Calculated properties

| crystal | case | theory | remark | result |
|---|---|---|---|---|
| (2×1)-reconstructed Si0.5Ge0.5(100) with each dimer atom capped by a single H | surface Si atom (bonded to H, Si and Ge, and to F of the adsorbate; level with the adsorbate-free surface's top heavy atom) beside reacted NF3 (split into F2N (on Ge) and F (on Si)), coverage 0.82 per nm² | r2SCAN on r2SCAN+rVV10 geometries | one random arrangement of the alloy; other products may be lower | Bader effective charge of silicon in the ground state 1.51 e; final-state partial charge on Si from Bader analysis, including the charge of the core hole 0.71 e |
| aqueous Si–H oxidation of SiF3-H with HO2⁻ as the oxidizing agent | 3 further explicit waters, etchant at 1 mol/L, multistep oxidation | ωB97M-V/C-PCM//B3LYP-D4 | this method missed its lab check | ΔG(separated reactants → reactant complex) at 25 °C 21.4 kJ/mol; free energy ΔG of the reaction intermediate referenced to infinitely separated reactants (adduct, 25 °C) -70.0 kJ/mol; relative free energy of the product complex (PC) at 25 °C, with the sum of the isolated reactants set to zero -524.5 kJ/mol |